First-principles data

Zn29PdO30 (space group No. 8) was studied in r2SCAN, where its density equals 5.83 g cm⁻³, its formation energy ΔE_cp relative to the most competing phases equals 44 meV atom⁻¹ and its atomization energy per atom equals 3.76 eV per atom.
Within r2SCAN, Ni3Pt4 (space group R3) is found to have a density of 16.70 g cm⁻³, a formation energy ΔE_cp relative to the most competing phases of 47 meV atom⁻¹, an atomization energy per atom of 5.32 eV per atom and a DOS at the Fermi level of 0.97 per eV per atom.
Hf12TlInGe4C6 (space group P-6) was studied in r2SCAN, where its density equals 11.87 g cm⁻³, its formation energy ΔE_cp relative to the most competing phases equals 57 meV atom⁻¹, its atomization energy per atom equals 6.75 eV per atom and its DOS at the Fermi level equals 0.37 per eV per atom.
Zr4N5 (space group P21/m) was studied in r2SCAN, where its density equals 6.37 g cm⁻³, its formation energy ΔE_cp relative to the most competing phases equals 36 meV atom⁻¹, its atomization energy per atom equals 7.00 eV per atom and its DOS at the Fermi level equals 0.11 per eV per atom.
UZr3C4 (space group I4/mmm) was studied in r2SCAN, where its density equals 8.50 g cm⁻³, its formation energy ΔE_cp relative to the most competing phases equals 14 meV atom⁻¹, its atomization energy per atom equals 7.45 eV per atom and its DOS at the Fermi level equals 0.47 per eV per atom.
Ba5PS3 (space group No. 10) was studied in r2SCAN+rVV10, where its density equals 3.99 g cm⁻³, its formation energy ΔE_cp relative to the most competing phases equals 40 meV atom⁻¹ and its atomization energy per atom equals 4.61 eV per atom.
Mn2Fe5O2N6 (space group No. 160) was studied in r2SCAN, where its density equals 5.26 g cm⁻³, its formation energy ΔE_cp relative to the most competing phases equals 105 meV atom⁻¹, its atomization energy per atom equals 4.80 eV per atom and its DOS at the Fermi level equals 0.35 per eV per atom.
MoIrSi (space group No. 62) was studied in r2SCAN, where its density equals 12.35 g cm⁻³, its formation energy ΔE_cp relative to the most competing phases equals -35 meV atom⁻¹, its atomization energy per atom equals 6.37 eV per atom and its DOS at the Fermi level equals 0.27 per eV per atom.
Within r2SCAN+U, CoAl3O6 (space group R-3c) is found to have a density of 4.60 g cm⁻³ and a formation energy ΔE_cp relative to the most competing phases of 25 meV atom⁻¹.
Within r2SCAN, ScMn2 (space group No. 63) is found to have a density of 5.12 g cm⁻³, a formation energy ΔE_cp relative to the most competing phases of 7 meV atom⁻¹, an atomization energy per atom of 3.63 eV per atom and a DOS at the Fermi level of 0.76 per eV per atom.
Within r2SCAN+rVV10, MgZr3Bi2 (space group No. 129) is found to have a density of 8.27 g cm⁻³, a formation energy ΔE_cp relative to the most competing phases of 16 meV atom⁻¹, an atomization energy per atom of 4.57 eV per atom and a DOS at the Fermi level of 0.39 per eV per atom.
ordered NiGe0.5Si0.5 (space group No. 31) was studied in r2SCAN, where its density equals 7.19 g cm⁻³, its formation energy ΔE_cp relative to the most competing phases equals 36 meV atom⁻¹, its atomization energy per atom equals 4.82 eV per atom and its DOS at the Fermi level equals 0.27 per eV per atom.
NaSn2Sb2 (space group No. 160) was studied in r2SCAN+rVV10, where its density equals 5.47 g cm⁻³, its formation energy ΔE_cp relative to the most competing phases equals 42 meV atom⁻¹, its atomization energy per atom equals 2.89 eV per atom and its DOS at the Fermi level equals 0.40 per eV per atom.
Zr3Al2Si (space group No. 70) was studied in r2SCAN, where its density equals 5.12 g cm⁻³, its formation energy ΔE_cp relative to the most competing phases equals 43 meV atom⁻¹, its atomization energy per atom equals 5.50 eV per atom and its DOS at the Fermi level equals 0.58 per eV per atom.
Within r2SCAN, TaVMo2B4 (space group Pm) is found to have a density of 9.48 g cm⁻³, a formation energy ΔE_cp relative to the most competing phases of 14 meV atom⁻¹, an atomization energy per atom of 6.79 eV per atom and a DOS at the Fermi level of 0.40 per eV per atom.
Within r2SCAN, Eu2Pd6Si (space group No. 166) is found to have a density of 9.87 g cm⁻³, a formation energy ΔE_cp relative to the most competing phases of -32 meV atom⁻¹, an atomization energy per atom of 4.53 eV per atom and a DOS at the Fermi level of 0.97 per eV per atom.